Calculated properties

[DFT-r2SCAN] tetragonal ordered Rb0.5K1.5S in P-4m2: hole effective mass mh* harmonically averaged over directions = 3.018 m0
[DFT-PBEsol] tetragonal In3O4I in P4/mmm: DOS near EF (about ±0.2 eV) = 0.086 states/eV per atom
[DFT-HSE06] monoclinic Ni5Ge in P2/m (remark: doubtful: the cells may be in different spin or electronic states, so their differences needn't come from the stated change): magnetization M = 0.6 Bohr magnetons per atom
[HISS] rhombohedral ZrMo4VN6 in R3: average volume per atom = 10 Å^3/atom
[PBEsol+D3(BJ)] rhombohedral SrCu4Ag in R3m: E_f = 0.1 eV atom⁻¹
[DFT-r2SCAN] trigonal Ge2Si3C3 in P3m1: lattice constant a = 3.241 angstrom, cell parameter along the c axis = 11.34 angstrom, crystallographic density Dx = 4.275 g cm⁻³, nearest-neighbor distance averaged over all atoms = 1.989 angstrom, minimum first-shell distance around Si = 1.893 angstrom, distance from silicon to the furthest atom in its first coordination sphere = 2.333 angstrom
[GFN1-xTB (tight binding)] rhombohedral NbCo3Si4 in R3: average volume per atom = 13 Å^3/atom
[DFT (LDA)] Ga5As4Sb in R3m: average volume per atom = 23 Å^3/atom
[DFT-PBEsol] tetragonal SrAgO2 in P4/mmm (remark: without LO-TO splitting): top zone-centre optical mode = 565 cm-1
[HSE03+SOC] tetragonal LiSr2AuO4 in P4/mmm: CBM effective mass = 0.35 m0
[DFT-HSE06] orthorhombic Y3SbTe2 in Immm: computed bandgap = 0.0 eV
[DFT-r2SCAN] rhombohedral FeIr4 in R-3m: magnetization M = 0.6 Bohr magnetons per atom
[DFT-r2SCAN] hexagonal HfAu2 in P6/mmm (remark: without LO-TO splitting): top zone-centre optical mode = 165 cm-1
[DFT-PBEsol] trigonal SrZn2As2 in P-3m1, cell parameters taken from SrZn2P2: computed bandgap = 0.5 eV
[DFT-r2SCAN] trigonal HfMn2Pt9 in P-3m1: bulk modulus B0 = 234 GPa
[DFT-r2SCAN] NbMoPt6 in P-6m2: DOS near EF (about ±0.4 eV) = 0.611 states/eV per atom, maximum phonon frequency at Γ (simulation cell) = 191.9 cm-1, mixing enthalpy with respect to P63/mmc MoPt3 and P63/mmc NbPt3 = -2.968 meV/atom
[r2SCAN-L] tetragonal Y2IrSi2 in P4/mbm: average volume per atom = 19 Å^3/atom
[BLYP] tetragonal ZrCuSi2 in P4/nmm: computed bandgap = 0.0 eV
[DFT-PBEsol] D022 VAl3 in I4/mmm, +2.25% shear strain between [100] and [001] (remark: without LO-TO splitting): top zone-centre optical mode = 392 cm-1
[DD-RSH-CAM] orthorhombic Li2GeSe3 in Imm2, under biaxial strain of +2% in the (001) plane: computed direct band gap = 2.187 eV
[PET-OMAD-S (machine-learned potential)] rhombohedral In3GaAlN5 in R3m: GH = 63.66 GPa, VRH Young's modulus = 167.1 GPa, elastic stiffness coefficient c11 = 242.8 GPa, elastic stiffness coefficient c12 = 100.0 GPa, elastic stiffness coefficient c13 = 86.72 GPa, elastic stiffness coefficient c33 = 310.0 GPa
[PBEsol+DMFT] cubic ordered Ta0.5Nb0.5 in Fd-3m: highest long-lived on-site d-electron moment in the paramagnetic (PM) phase = 0.133 Bohr magnetons, largest unscreened (instantaneous) d-shell local moment = 1.736 Bohr magnetons, quasiparticle mass renormalization = 1.058
[DFT-r2SCAN] tetragonal Ta2W2Re in I4mm: average volume per atom = 16 Å^3/atom
[r2SCAN+D3(BJ)-ATM] rhombohedral In3GaSe2S2 in R3m, (0001) in-plane biaxial strain of +2%, no out-of-plane cell relaxation: strain energy = 6.953 meV/atom, mean in-plane stress (negative in compression) = 1.981 GPa